First-principles data

Crystal	Space group	System	Theory	Remark	Result
the aqueous cleavage of the Si-N bond of Si(NH2)2(OH)-NHSiH3 (a cluster model of silicon nitride) by F⁻	-	2 further explicit waters, etchant at 1 mol/L, associative path	ωB97M-V/C-PCM//B3LYP-D4	this method missed its lab check; the change with temperature is unreliable; ωB97M-V's Si-N barriers are far below those from measured etch rates	lg(k/s⁻¹) per bond from Eyring theory at 80 °C and c(etchant) = 1 mol/L 0.9
zinc-blende SiGe	F$\bar{4}$3m, #216	substitutional nickel on the silicon site, an ordered alloy, charge +1, spin 1/2, about C3v symmetry, nucleus: Si with 4 Ge at 2.40 to 2.41 Å, 3.91 Å from the atom with the most spin, mean of 3 alike	PBEsol on HSE06 geometries	sensitive to the k-mesh; rough, as it's sensitive to the k-mesh; the isotropic part lacks core polarization	²⁹Si Fermi contact term -7.01 MHz; anisotropic ²⁹Si hyperfine constant b (A∥ = a + 2b) -1.93 MHz
InGaZnO$_4$ (amorphous, quench rate = 270 K/ps)	-	O atom (neighbours Ga at 1.85 Å (which has 4 O), In at 2.11 Å (5 O), In at 2.13 Å (5 O); 2.42 Å from the defect) at an O vacancy (charge +2; the missing O was bonded to 1 In, 1 Ga and 2 Zn; nearest metals Ga at 2.2 Å, In at 2.4 Å, Zn at 2.7 Å, Zn at 2.9 Å and Ga at 3.3 Å), broadened by 1 eV, energy scale aligned to the experimental peak of ZnO	r2SCAN with a full core hole	not checked against measurements; a learned potential made the glass	O K-edge σ$_{abs}$ at peak 1 of 4 0.99 Mb; peak absorption cross section at the oxygen K edge (2nd peak out of 4) 0.82 Mb; photoabsorption cross-section σ at the 3rd of 4 O K-edge peaks 0.85 Mb; σ$_{abs}$ at the 4th of 4 O K-edge maxima 0.37 Mb
an adatom of Zn on free-standing monolayer 2H-MoS2	-	-	rev-vdW-DF2	-	q at E$_F$ = E$_{VBM}$ + E$_g$/2 0.00 e
Rh(cyclo[C(CHCH$_3$)CHCHCHCH])(chd)* → Rh(chd)* + cyclo[C(CHCH$_3$)CHCHCHCH]* on Rh(111)	-	chd: 1,3-cyclohexadiene	optB88-vdW//rev-vdW-DF2	the same calculation in rev-vdW-DF2 missed its lab check; an adsorbate's ring lies on the surface, and has nearly left its metal	reaction barrier measured from the adsorbed reactant 0.62 eV
amorphous indium gallium zinc oxide with an atomic ratio of In:Ga:Zn = 2:2:1	-	O atom (of a hydroxyl; neighbours Ga at 1.97 Å (which has 5 O), Ga at 1.99 Å (5 O), Zn at 2.37 Å (5 O); H at 0.990 Å; 0.99 Å from the defect) at interstitial H (charge +1; as a hydroxyl; nearest metals Ga at 2.3 Å, Ga at 2.5 Å, Ga at 2.5 Å, In at 2.6 Å and Zn at 3.0 Å), broadened by 1 eV, energy scale aligned to the experimental peak of ZnO	r2SCAN with a full core hole	not checked against measurements; a learned potential made the glass	O K-edge σ$_{abs}$ at peak 1 of 3 1.26 Mb; peak absorption cross section at the oxygen K edge (2nd peak out of 3) 1.24 Mb; photoabsorption cross-section σ at the 3rd of 3 O K-edge peaks 0.42 Mb
Al$_3$Ni$_2$	P$\bar{3}$m1, #164	free-standing [10$\bar{1}$0] nanowire (d = 0.74 nm), modeled as a periodic Al$_{14}$Ni$_8$ cell of 22 atoms	r²SCAN	partly reconstructed from the ideal cut; a lower structure may have been missed	smeared DOS at E$_F$ (Fermi level inside the gap) 0.151 states/(eV atom)
polar orthorhombic (Pca21) Hf0.25Zr0.75O2 with La on 12.5% of the cation sites and compensating vacancies on 3.12% of the O sites	-	stress-free, one quasi-random Zr21Hf7La4O62 cell, single domain, axis 1 the long one and 3 along the polarization as counted from fluorite	r²SCAN	not checked against measurements; the polar phase is strongly distorted	d33 -0.6 pm/V; d31 -1.4 pm/V; d32 -1.6 pm/V; d15 0.1 pm/V; d24 9.6 pm/V; d33,f (clamped film, along c) -1.56 pm/V
(001)-oriented ferroelectric PbZr$_{0.5}$Ti$_{0.5}$O$_3$ film (P4mm) sandwiched between short-circuited TiC(001) electrodes	-	16 cation planes thick, ending in (Zr,Ti)O2 below and PbO above, ordered alloy, rock-salt TiC strained to fit the film, abrupt single-domain model, polarized toward the top interface	PBEsol with a finer k-mesh on r2SCAN+rVV10 geometries	the same calculation in HSE06 missed its lab check; the electrode is strained by up to 7.7%; carriers spilled into the film in r2SCAN+rVV10, so barriers and fields reflect a pinned band edge, not the interface	electron Schottky barrier height with polarization pointing away from the interface 0.78 eV; electron SBH at the interface on the head side of the polarization vector -0.13 eV; hole barrier height for polarization directed away from the interface 1.63 eV; hole SBH at the interface on the head side of the polarization vector 2.54 eV
(2×1)-reconstructed Ge(100) with SH/H-capped dimers (one of each per dimer), every SH on the same side of the row	-	etch step (*Ge)2(*GeH)Ge(SH) + H2O(g) → (*Ge)2(*GeH)Ge(OH) + H2S(g) (H2O replacing SH), one Ge atom whose starting neighbours are S at 2.26, Ge at 2.45, Ge at 2.46 and Ge at 2.50 Å, A = 1.28 nm²	rev-vdW-DF2//r2SCAN+rVV10	not checked against measurements	reactant adsorption energy before reaction (negative means binding) -0.39 eV; energy change of reaction, separated reactants to products after desorption 0.50 eV; ΔE$_{rxn}$ (separated reactants → separated products, most favourable site found) 0.42 eV; energy of the adsorbed product state with respect to the separated reactants 0.21 eV; reaction energy of the product desorption step 0.28 eV
amorphous In-Ga-Zn oxide (In:Ga:Zn = 1:2:1)	-	O atom (neighbours Ga at 1.91 Å (which has 3 O), In at 2.09 Å (6 O), In at 2.10 Å (6 O); 3.18 Å from the defect) at an O vacancy (charge 0; the missing O was bonded to 1 In and 2 Ga; nearest metals Ga at 1.5 Å, Ga at 1.8 Å, In at 2.9 Å, In at 2.9 Å and Zn at 3.2 Å)	LAK with a full core hole on r2SCAN geometries	such values missed their lab check; a learned potential made the glass	ΔE$_{onset}$ (O K-edge XAS, relative to the same atom without the defect) -0.47 eV; shift of the intensity-weighted mean energy of the O K-edge absorption vs. the same atom with the defect absent 0.08 eV
Mo	Im-3m	cleavage through a sheet of Sn on Mo sites in the (100) plane, 2.52 Sn per nm² or 1 per 4 primitive cells of the plane, neutral cell, cut between atomic planes 1.58 Å apart	r2SCAN+rVV10 on r2SCAN geometries	the same calculation in r2SCAN missed its lab check; r2SCAN probably overstates the clean faces' magnetism	change in relaxed cleavage energy per tin atom (energy of segregation from the crystal to the cleaved surface, negative means embrittlement) -2.94 eV; relaxed (W$_{sep}$ − W$_{sep}$,pure)/W$_{sep}$,pure -15.8 %
clean Ru(0001) surface	-	band of the antisymmetric deformation of CH3 bonded to N (mixed with the umbrella of CH3 bonded to N; the higher in wavenumber of 2 such; 2 modes per cell) at the reacting site after the step SiMe3* → SiMe2* + Me* (earlier: SiMe3(NMe2) dissociates at its bond to NMe2), supercell cross-section 1.0 nm²	GGA-PBEsol	such values missed their lab check in r2SCAN+rVV10; the product may have lower forms	intensity-weighted average harmonic wavenumber 1427 1/cm
initially bare TiN(100), then modified (N replaced by 3 F: 5.6 per nm²)	-	recoil ejection of F from the surface, kick along the outward normal to the F atom, which has 3 F-Ti bonds to the surface and lies 2.81 Å below the highest atom, 0.71 nm² cell at 0 K	PBEsol on r2SCAN geometries	not checked against measurements	vertical dissociation energy for removing a neutral fluorine atom at fixed geometry 6.76 eV
dehydrated a-SiO$_2$ (strained, exposed Si sites, 1.4 free OH nm⁻²)	-	N atom (bonded to 2 C and Si, and to Si of the surface) of intact adsorbed SiH(NMe2)3, adsorbed at a surface density of 0.69 × 10¹⁴ per cm²	PBEsol ΔSCF on r2SCAN+rVV10 geometries	its lab check passed, but had no case like this; one small patch, and a learned potential made the glass; the surface is metastable, as it has a lower form; at best metastable, as a reacted form is lower	N 1s core ionization energy (relative to the vacuum level of the surface with no adsorbate, calibrated using one experimental peak) 406.27 eV
chlorine-passivated Si(100)-2×1 surface with one chlorine atom on each dimer atom	-	etch step (*Si)SiCl3 + H2O(g) → *SiH + SiCl3(OH)(g) (H2O breaking the last Si-Si back bond; once the site has reacted with 2 Cl2), supercell cross-section 1.18 nm²	r2SCAN+rVV10	includes the strain of a crowded layer	change in zero-point energy upon adsorption, before reaction 0.08 eV